Computed values

a-Si41Te59 by r²SCAN (remark: a learned potential made the glass) -> static dielectric constant 11.8
amorphous Zn64Ge30In6 oxide by r2SCAN+rVV10 (remark: a learned potential made the glass) -> density ρ 5.428 g/cc, Young's modulus E 90.9 GPa, mean cationic coordination number ⟨CN⟩ 4.50, bond length (mean) 1.948 Å, formation energy per atom -1.67 eV per atom
a-Ge5Se50Te45 by r²SCAN (remark: a learned potential made the glass) -> static dielectric constant 22.2
amorphous Ti74Nb20Pb6 oxide by r²SCAN (remark: a learned potential made the glass) -> static dielectric constant 31.8
a-Si–C–N–H (20 at.% Si, 15 at.% C, 15 at.% N and 50 at.% H, ρ = 2.166 g/cm³) by r2SCAN with HSE06's shift (remark: a learned potential made the glass; this method failed a lab check: refractive index) -> n(633 nm) 2.058
a-Ge5S45Si5Te45 by r2SCAN+rVV10 (remark: a learned potential made the glass) -> density ρ 4.147 g/cc, Young's modulus E 17.2 GPa, average coordination number Z 2.30, bond length (mean) 2.444 Å, formation energy per atom -0.0482 eV per atom
a-Sb40Se46Te14 by r2SCAN with HSE06's shift (remark: a learned potential made the glass; this method failed a lab check: Tauc gap, between like materials) -> calculated band gap energy by the Tauc method 1.16 eV
a-Si0.5K0.25Na0.15Ge0.1O1.4 by r2SCAN with HSE06's shift (remark: a learned potential made the glass) -> calculated band gap energy by the Tauc method 5.43 eV, n(633 nm) 1.515
a-Hf0.63Mg0.37OxNy (N/(N+O) = 0.5) by r²SCAN (remark: a learned potential made the glass) -> static dielectric constant 20.0
a-Ta0.58Nb0.33Zr0.09O2.455 by r2SCAN with HSE06's shift (remark: a learned potential made the glass) -> calculated band gap energy by the Tauc method 4.35 eV, n(633 nm) 2.168
a-Sn0.62Ge0.3In0.08O1.96 by r2SCAN+rVV10 (remark: a learned potential made the glass) -> density ρ 5.973 g/cc, Young's modulus E 115 GPa, mean cationic coordination number ⟨CN⟩ 5.52, bond length (mean) 2.010 Å, formation energy per atom -1.72 eV per atom
a-S39Sb33Se28 by r²SCAN (remark: a learned potential made the glass) -> static dielectric constant 18.3
amorphous Nb57Ti37Ta6 oxide by r2SCAN with HSE06's shift (remark: a learned potential made the glass) -> calculated band gap energy by the Tauc method 4.04 eV, n(633 nm) 2.295
amorphous Si79B21 oxynitride with 20% N by r2SCAN+rVV10 (remark: a learned potential made the glass) -> density ρ 2.271 g/cc, Young's modulus E 78.2 GPa, mean cationic coordination number ⟨CN⟩ 3.78, bond length (mean) 1.608 Å, formation energy per atom -2.44 eV per atom
a-Hf0.88Al0.12OxNy (N/(N+O) = 0.41) by r²SCAN (remark: a learned potential made the glass) -> static dielectric constant 22.7
a-Ge21Si40Te39 by r2SCAN with HSE06's shift (remark: a learned potential made the glass; this method failed a lab check: Tauc gap, between like materials) -> calculated band gap energy by the Tauc method 0.743 eV